Crystal & Case & Method & Remark & Result \\
\hline
interstitial oxygen in amorphous indium gallium zinc oxide (In:Ga:Zn = 2:3:1) & at a site where it rests at charge 0 as a peroxide ion, with O bonded to Ga at 2.11 Å, In at 2.20 Å, In at 2.54 Å, and O bonded to Ga at 2.16 Å, In at 2.17 Å, In at 2.48 Å, Fermi level at the conduction band minimum, against ½O2 & r2SCAN & a learned potential made the glass; not checked against measurements, and a related check on crystals missed; one site in one model; includes a lasting rearrangement of the glass & formation energy at charge -2 -1.36 eV \\
interstitial F in amorphous Ga-Zn oxide (Ga:Zn = 2:1) & at a site where it rests at charge -1 as a fluoride ion, with F bonded to Zn at 1.98 Å, Ga at 2.21 Å, Ga at 2.24 Å, Fermi level at the conduction band minimum, against ½F2 & HSE06 & a learned potential made the glass; not checked against measurements; one site in one model; includes a lasting rearrangement of the glass & formation energy at charge -1 -3.46 eV \\